CaGe(BO₃)₂ (space group R3̄, no. 148), H at an interstitial site; r2SCAN with HSE06 band edges; (+1/−1) level relative to the valence band maximum: 4.29 eV; (+1/−1) level's depth below the conduction band minimum: 2.41 eV
La₃AgO₆ (space group P2/m, no. 10), La interstitial; HSE06 (remark: further charges may be stable); (+3/+2) level relative to the valence band maximum: 1.04 eV; (+3/+2) level's depth below the conduction band minimum: 1.42 eV; (+2/+1) level relative to the valence band maximum: 1.54 eV; (+2/+1) level's depth below the conduction band minimum: 0.92 eV
ordered LiTa₀.₇₅Nb₀.₂₅O₃ (space group R3, no. 146), Ti substituting for Nb; HSE06; (+3/+2) level relative to the valence band maximum: 1.27 eV; (+3/+2) level's depth below the conduction band minimum: 3.91 eV
zirconium triselenide (space group P2₁/m, no. 11), As substituting for Se, 2e (0.61, 0.25, 0.83); HSE06; (+1/0) level relative to the valence band maximum: 0.12 eV; (+1/0) level's depth below the conduction band minimum: 0.92 eV; (0/−1) level relative to the valence band maximum: 0.55 eV; (0/−1) level's depth below the conduction band minimum: 0.49 eV
MgCdSn2As4 (space group I-4), C on As's site; r2SCAN+rVV10 with HSE06 band edges; (0/−1) level relative to the valence band maximum: 0.02 eV; (0/−1) level's depth below the conduction band minimum: 0.82 eV
magnesium telluromolybdate (space group P2₁2₁2, no. 18), Tm substituting for Te; HSE06 (remark: 4f levels left out); (+1/−1) level relative to the valence band maximum: 1.37 eV; (+1/−1) level's depth below the conduction band minimum: 2.82 eV
tetragonal strontium stannate, N substituting for O, site 4a: 0 0 0.25; HSE06 (remark: further charges may be stable); (+3/+2) level relative to the valence band maximum: 0.87 eV; (+3/+2) level's depth below the conduction band minimum: 2.61 eV; (+2/0) level relative to the valence band maximum: 1.32 eV; (+2/0) level's depth below the conduction band minimum: 2.16 eV; (0/−1) level relative to the valence band maximum: 2.24 eV; (0/−1) level's depth below the conduction band minimum: 1.24 eV
BaZn(CO3)F2 (space group P63/m), O vacancy; DD-RSH-CAM (remark: further charges may be stable); (+2/0) level relative to the valence band maximum: 4.82 eV; (+2/0) level's depth below the conduction band minimum: 5.06 eV; (0/−1) level relative to the valence band maximum: 8.27 eV; (0/−1) level's depth below the conduction band minimum: 1.61 eV; (−1/−2) level relative to the valence band maximum: 8.99 eV; (−1/−2) level's depth below the conduction band minimum: 0.89 eV
1T-SnSe2 (space group P-3m1), Al on Sn's site; r2SCAN+rVV10 with HSE06 band edges; (0/−1) level relative to the valence band maximum: 0.38 eV; (0/−1) level's depth below the conduction band minimum: 0.92 eV
hexagonal lanthana, Ge substituting for La complexed with H at an interstitial site; r2SCAN (remark: the host may rearrange around Ge_La–H_i(0); the host may rearrange around Ge_La–H_i(-2)); (0/−2) level relative to the valence band maximum: 3.02 eV
Ga₂Si₂O₇ (space group P2₁/c, no. 14), O interstitial; r2SCAN with HSE06 band edges (remark: further charges may be stable); (+2/+1) level relative to the valence band maximum: 0.63 eV; (+2/+1) level's depth below the conduction band minimum: 5.20 eV; (+1/0) level relative to the valence band maximum: 1.48 eV; (+1/0) level's depth below the conduction band minimum: 4.35 eV; (0/−2) level relative to the valence band maximum: 3.09 eV; (0/−2) level's depth below the conduction band minimum: 2.74 eV
rutile tin dioxide (space group P4₂/mnm, no. 136), N substituting for O; PBE0; (0/−1) level relative to the valence band maximum: 2.88 eV
Na₃SmBr₆ (space group R3̄, no. 148), Sm interstitial; r2SCAN+rVV10 with HSE06 band edges (remark: 4f levels left out); (+3/+2) level relative to the valence band maximum: 2.92 eV; (+3/+2) level's depth below the conduction band minimum: 2.66 eV; (+2/+1) level relative to the valence band maximum: 3.72 eV; (+2/+1) level's depth below the conduction band minimum: 1.87 eV; (+1/0) level relative to the valence band maximum: 4.36 eV; (+1/0) level's depth below the conduction band minimum: 1.23 eV
orthoenstatite-type magnesium metagermanate, Sb substituting for Ge, Wyckoff 8c, x = 0.04, y = 0.73, z = 0.65; r2SCAN with HSE06 band edges; (+1/0) level relative to the valence band maximum: 3.41 eV; (+1/0) level's depth below the conduction band minimum: 1.58 eV; (0/−1) level relative to the valence band maximum: 3.85 eV; (0/−1) level's depth below the conduction band minimum: 1.14 eV
ordered Sr₀.₇₅Ca₀.₂₅HfO₃ (space group Pm, no. 6), Nb substituting for Hf, Wyckoff 2c, x = 0.49, y = 0.25, z = 0.97; r2SCAN with HSE06 band edges (remark: further charges may be stable); (+1/0) level relative to the valence band maximum: 4.41 eV; (+1/0) level's depth below the conduction band minimum: 1.50 eV; (0/−1) level relative to the valence band maximum: 4.86 eV; (0/−1) level's depth below the conduction band minimum: 1.04 eV; (−1/−2) level relative to the valence band maximum: 5.42 eV; (−1/−2) level's depth below the conduction band minimum: 0.49 eV
Li₈N₂Se (space group I4₁md, no. 109), antisite Se on the N sublattice; HSE06; (+1/0) level relative to the valence band maximum: 2.99 eV; (+1/0) level's depth below the conduction band minimum: 0.01 eV
β-Si3N4 (space group P63/m), Ge on Si's site next to Si on N's site; r2SCAN (remark: some electrons of Ge_Si–Si_N(-3) may be the host's own; Ge_Si–Si_N can rearrange into a lower defect); (−1/−3) level relative to the valence band maximum: 4.82 eV
AgZn₂AlS₄ (space group I4̄2m, no. 121), N substituting for S; DD-RSH-CAM (remark: further charges may be stable); (+1/0) level relative to the valence band maximum: 0.90 eV; (+1/0) level's depth below the conduction band minimum: 2.90 eV; (0/−1) level relative to the valence band maximum: 1.14 eV; (0/−1) level's depth below the conduction band minimum: 2.66 eV
AgHg₂GaS₄ (space group I4̄2m, no. 121), Ag monovacancy; r2SCAN with HSE06 band edges (remark: further charges may be stable); (+1/−1) level relative to the valence band maximum: 0.24 eV; (+1/−1) level's depth below the conduction band minimum: 0.95 eV
α-aluminum oxide, C substituting for Al complexed with an O monovacancy; r2SCAN (remark: a lower state of C_Al–v_O(+4) may be missing; C_Al–v_O(+4) may not be converged; C_Al–v_O(+3) may not be converged; C_Al–v_O can rearrange into a lower defect); (+4/+3) level relative to the valence band maximum: -0.29 eV
strontium orthostannate (space group Cmce, no. 64), Li substituting for Sr; DD-RSH-CAM; (+1/0) level relative to the valence band maximum: 1.81 eV; (+1/0) level's depth below the conduction band minimum: 4.33 eV; (0/−1) level relative to the valence band maximum: 2.16 eV; (0/−1) level's depth below the conduction band minimum: 3.98 eV
CdGaSbS (space group R3m, no. 160), Li substituting for Cd; HSE06; (0/−1) level relative to the valence band maximum: 0.03 eV; (0/−1) level's depth below the conduction band minimum: 0.88 eV
lithium tantalate (space group Pnma, no. 62), Ta interstitial; HSE06 (remark: From another starting structure this defect rearranged the whole cell, so a lower form exists, its energies are upper limits, and its levels may be wrong); (+5/+4) level relative to the valence band maximum: 3.26 eV; (+5/+4) level's depth below the conduction band minimum: 0.98 eV; (+2/+1) level relative to the valence band maximum: 3.39 eV; (+2/+1) level's depth below the conduction band minimum: 0.85 eV
ferroelectric orthorhombic hafnia, La substituting for Hf complexed with Ta substituting for Hf; HSE06 (remark: some electrons of La_Hf–Ta_Hf(-5) may be the host's own; La_Hf–Ta_Hf(-5) may not be converged; some electrons of La_Hf–Ta_Hf(-6) may be the host's own; La_Hf–Ta_Hf(-6) may not be converged); (−5/−6) level relative to the valence band maximum: 5.80 eV; (−5/−6) level's depth below the conduction band minimum: 0.28 eV